Calculated properties

With r2SCAN+rVV10, we obtain for monoclinic Y4BeI5 in C2/m, No. 12 a Wulff shape elongation of 2.24, a Wulff shape flatness of 1.295, a fractional area of the dominant set of symmetry-equivalent faces on the Wulff polyhedron of 45 %, an average surface energy of the equilibrium crystal shape of 0.33 J/m^2, a nanoparticle formation energy (size 5 nm) of -1.054 eV atom⁻¹ and an equilibrium crystal shape (ECS) sphericity Ψ of 0.77.
Calculations on cubic HgIn2O4(100) in Fd-3m, No. 227 with r2SCAN+rVV10 yield an EA (semi-local DFT) of 5.62 eV and an ionisation energy I at the semilocal level of 6.28 eV.
Calculations on tetragonal NdAgGa3 in I4mm, No. 107 (face: (0 0 1)) with a learned potential, on slabs that it relaxed and DFT didn't yield a Wulff-averaged surface energy from slabs optimized by a machine learning interatomic potential without DFT relaxation of 1.17 J/m^2, an area fraction of the dominant facet family in the Wulff shape (MLIP-relaxed slabs, no DFT relaxation) of 62 %, a flatness of the Wulff construction from slabs optimized with a machine-learned interatomic potential and not with DFT of 1, an elongation of the Wulff construction from slabs optimized with a machine learning interatomic potential but not with DFT of 1.17, a Wulff particle sphericity Ψ (surface slabs relaxed by a machine-learning force field, not DFT) of 0.93 and an area fraction of {001} facets in the Wulff shape (MLIP-relaxed slabs, no DFT relaxation) of 6.6 %.
Calculations on tetragonal Be2GeSiP4 in I-4, No. 82 with DFT-HSE06 yield a calculated smallest valence-to-conduction band separation at the same k-point of 1.91 eV and a bandgap calculated with spin–orbit coupling (SOC) of 1.54 eV.
With DFT-r2SCAN, we obtain for hexagonal MnPtAl(11-20) in P63/mmc, No. 194 a surface energy of 1.77 J/m^2.
Calculations on orthorhombic K3InSb2 in Ibam, No. 72 with r2SCAN+rVV10 yield a magnetic moment of 0.00 μB/atom.
With DFT-r2SCAN, we obtain for orthorhombic Ca5LaGeSbN2(110) in Pmmm, No. 47 a surface energy of 1.03 J/m^2.
Calculations on hexagonal AuSb in P63/mmc, No. 194 with r2SCAN+rVV10 yield a rigidity modulus of 19 GPa and an elastic modulus (E) of 54 GPa.